formula & symmetry & system & theory & remark & tensile σ_ideal (first true-stress peak) [GPa] & engineering strain at the peak of the tensile stress–strain curve [%] & ideal tensile strength change (σ_alloy − σ_host)/σ_host [%] \\
\hline
indium phosphide (InP) & F4̄3m, no. 216 & periodically ordered alloy containing 1 Y_In per 8 In lattice sites, In₇YP₈ (F4̄3m), uncharged cell, stretched in the [111] direction with all other strains free to relax & RPBE & not checked against measurements; earlier instabilities weren't tested & 8.04 & 13.9 & -13.5 \\